Computed values

formula  space group  theory  result
KNaMo2O4  P63/mmc  r2SCAN+U  maximum local magnetic moment 1.77 Bohr magnetons; spontaneous magnetization 0.00 T; energy gain of the FM state over the most stable alternative spin configuration -82 meV per magnetic atom
Cu5NiGa2S8  Imm2  r2SCAN meta-GGA  maximum local magnetic moment 1.05 Bohr magnetons; spontaneous magnetization 0.00 T; absolute value of the spin polarization at EF 0.00 %; energy gain of the FM state over the most stable alternative spin configuration -19 meV per magnetic atom
TaVO4  Cmmm  r2SCANh  maximum local magnetic moment 1.54 Bohr magnetons; spontaneous magnetization 0.00 T; energy gain of the FM state over the most stable alternative spin configuration -5 meV per magnetic atom
Rb2LiFeF6  Fm-3m  r2SCAN meta-GGA  maximum local magnetic moment 4.03 Bohr magnetons; spontaneous magnetization 0.00 T; energy gain of the FM state over the most stable alternative spin configuration -2 meV per magnetic atom